[PBEsol (partly with r²SCAN force constants) + T-matrix and Boltzmann transport] 4H-SiC, Ir_C center, 4H polytype, quasi-cubic (k) C site, charge -1, Ir relaxed off the site, no free-carrier scattering, averaged over directions (remark: the same calculation in r2SCAN missed its lab check on dopants that give free carriers; the defect's scattering is probably a little low; rough, as it's largely extrapolated to long waves; from a small supercell, whose images affect the defect strongly): phononic thermal conductivity at 300 K with 1 × 10²¹ defects per cubic centimetre = 28.9 W/(m K)